## BaMn₂Bi₂ in I4/mmm, at 1 GPa
MACE-MPA-0 (machine-learned potential) results
minimum optical phonon frequency ω_min at the Γ point (imaginary modes negative): 44.49 1/cm

## InGa2Al2Sb5 in Cm
r2SCAN results
⟨dNN⟩ (Sb site, 4-fold coordination): 2.701 Å

## YZrInGa in F-43m
PBEsol results
ΔHf: -0.38 eV/atom

## Ta₂CuAl₅ in P4/mmm
PET-OMAD-S (machine-learned potential) results
bulk modulus K: 126 GPa